compound  symmetry  system  method  remark  m$_{h}$* (harmonic average over directions) [m0]  experiment
Mg$_{2}$RuH$_{6}$  Fm-3m  uniaxial [111] strain of +1%  GGA-PBEsol  doubtful: two programs disagree under PBEsol  8.208  -
C$_{2}$H$_{8}$Cl$_{2}$N$_{4}$S$_{2}$Zn  P-1  -  r2SCAN+D3(BJ)  doubtful  4.482  -
wurtzite ZnSe  P63mc  +1.5% uniaxial strain along [11-20]  GLLB-SC  -  0.367  unstrained ZnSe (phase not stated): hole mass 0.6 m_e (300 K, zincblende and wurtzite not distinguished)
CO$_{2}$  Pbcn  P = 4.5 GPa  DFT-LDA  -  1.966  -
CB4Cl6O  R3m  +1.5% shear strain between [11-20] and [0001]  rVV10  doubtful: the result may have an error that comes from the set-up or the analysis  5.545  -
C$_{6}$H$_{4}$Br$_{2}$O$_{2}$S  Pc  -  r2SCAN+D3(BJ)-ATM  -  4.825  -
Ca$_{3}$SeO$_{6}$  R-3  -  SCAN+rVV10  -  2.295  -
AlGa$_{3}$S$_{4}$I$_{4}$  Cm  -  r2SCAN+D3(BJ)  -  0.790  -